Computed values

EAM (force field) run on orthorhombic PdCo4 (#71) finished: bulk modulus = 175 GPa
HSE run on SrMgZn5 (I-4m2), on the lattice of SrMgAu5 finished: density of states within about 0.2 eV of the Fermi level = 0.258 states/eV per atom
r²SCAN run on trigonal InZn2Sb2 (#164) finished: lattice constant a = 4.362 Å, lattice constant c = 7.598 Å, density = 6.486 g/cm³, mean distance to the nearest neighbour = 2.812 Å
r2SCAN+SOC run on tetragonal Al2TiInSb4 (#82) finished: largest spin moment on one atom = 0.921 μB, largest orbital moment on one atom, in size = 0.020 μB
HSE run on rhombohedral MoLa6S12 (#148) finished: energy of formation = -1.9 eV per atom
PET-OMat-S (machine-learned potential) run on hexagonal ZnPdSr (#187) finished: elastic constant C44 = 21.13 GPa, Poisson's ratio (Hill average) = 0.343, longitudinal speed of sound in a polycrystal = 3.427 km/s, transverse speed of sound in a polycrystal = 1.675 km/s, elastic Debye temperature = 192.5 K
SevenNet-l3i5+D3(BJ) (machine-learned potential) run on SrCaBi2O6 (R3) finished: shear modulus (Hill average) = 39.93 GPa, Young's modulus (Hill average) = 103.7 GPa, elastic constant C11 = 160.7 GPa, elastic constant C12 = 83.41 GPa, elastic constant C13 = 55.23 GPa, elastic constant C33 = 100.3 GPa
HSE run on KIrS2 (R3m) (remark: without LO-TO splitting) finished: top optical phonon = 350 cm⁻¹
HSE run on monoclinic SnZnCu2S2TeSe (#8) finished: volume = 23 Å³ per atom
GGA-PBEsol run on tetragonal Al4RhLaSi2 (#123), in the SrRhAl4Si2 lattice finished: computed band gap = 0.0 eV
r²SCAN run on tetragonal Sn2CdBeAs4 (#121) finished: lattice constant a = 5.901 Å, lattice constant c = 11.49 Å, density = 5.464 g/cm³, mean distance to the nearest neighbour = 2.406 Å, mean distance from As to its nearest neighbour = 2.269 Å
GGA-PBEsol run on K2Li2TeSe (Pmc21) finished: longitudinal speed of sound in a polycrystal = 3.661 km/s, transverse speed of sound in a polycrystal = 2.163 km/s, elastic Debye temperature = 241.8 K